{"formula": "a-SiO₂ with 4.1 F atoms/nm²", "case": "etch step (*O)2SiF2 + H2O(g) → (*O)SiF2(OH) + *OH (H2O breaking the Si-O back bond; once the site has reacted with 1 HF), fourfold-coordinated Si, initially 1.56/1.57 Å from its F neighbors and 1.60/1.60 Å from its O neighbors, 1.60 Å bond dissociates, 1.45 nm² simulation cell", "xc": "HSE06-D3(BJ)//r2SCAN+rVV10", "remark": "r2SCAN+rVV10 missed its lab check on barriers; one patch of a glass that a learned potential made; one site of one small amorphous model; the surface is metastable, as it has a lower form", "activation barrier (from the adsorbed state) [eV]": 1.16, "transition-state energy (relative to the separated reactants) [eV]": 0.76, "reverse barrier [eV]": 1.13}